hexagonal close-packed Tc, under an applied pressure of 20 GPa by DFT (PBEsol) → change in volume -5.247 %
MgCu3S4 (P4mm), at 4 GPa by DFT (PBE) → change in volume -9.365 %
TaNbO5 (I4mm, no. 107), under an applied pressure of 6 GPa by DFT (PBE) → change in volume -4.074 %
MoReS4 (P-6m2, no. 187), under an applied pressure of 1 GPa by PBE+D3(BJ) → change in volume -1.754 %
WCrCN (I-4m2, no. 119), under an applied pressure of 4 GPa by DFT (PBEsol) → change in volume -1.209 %
TiWO5 (I4mm, no. 107), under an applied pressure of 9 GPa by DFT (PBE) → change in volume -6.578 %
Ni3Fe (R-3m, no. 166), under an applied pressure of 6 GPa by DFT (PBEsol) → change in volume -2.619 %
CsW3O9 (P6/mmm), at 5 GPa by DFT (PBEsol) → change in volume -2.543 %